(101) surface of α-cristobalite SiO$_2$ with a single-silanol density of 4.9 nm⁻², O atom (in C6H19HfInN3O2; bonded to H and In; accepting an H bond from O) of the adsorbed product of the step In-O-H* + Hf(NMe2)4 → In-O-Hf(NMe2)3* + HNMe2 (earlier: InMe3 binds at O-H and loses Me as CH4, then H2O replaces the grafted group's Me with OH, releasing CH4 (twice)), adsorbed at an areal density of 0.61/nm²; r2SCAN+rVV10 (remark: the product may have lower forms); O–H bond length 0.96 angstrom; O–In bond length 2.03 angstrom; r(H···A) as hydrogen-bond acceptor from O–H 1.77 angstrom; height along the surface normal, measured from the adsorbate-free slab's topmost heavy atom 1.7 angstrom